Computed values

monoclinic Sn3Si4Ge2C3 (Cm) by LDA → formation energy 0.47 eV per atom
VMnIrNi (Pmmm) by r²SCAN-L (remark: doubtful: it includes the strain energy of another functional's geometry) → formation energy -0.36 eV per atom